Computed values

When the Si adatom on Si-terminated FeB-type HfSi(100) (ideal cut, lowest-energy termination) is calculated with DFT (PBEsol) (remark: the same calculation in r2SCAN missed its lab check on pure metals' adatoms; this ideal face wouldn't be stable in equilibrium), the hopping barrier along [010] is 0.69 eV and the barrier height for migration crosswise to [010] is 1.50 eV. We ran DFT (PBEsol) on the Ti adatom on Al/Ti-terminated L10 TiAl(110) (ideal cut) (remark: the same calculation in r2SCAN missed its lab check on pure metals' adatoms; its lowest form is Ti on Al's site plus Al adatom; uses lower magnetic states in which it wasn't relaxed) and found that its hopping barrier along [1-10] is 0.99 eV, its diffusion activation energy Q = E_f + Em along [1-10], stoichiometric crystal at 300 °C is 2.58 eV, its migration barrier along [1-10] relative to the lowest metastable state on the path is 0.90 eV, its barrier height for migration crosswise to [1-10] is 0.99 eV, its activation energy for diffusion perpendicular to [1-10] (formation + migration), stoichiometric crystal at 300 °C is 2.58 eV and its barrier height for diffusion across [1-10] (lowest metastable state on the path taken as zero) is 0.90 eV.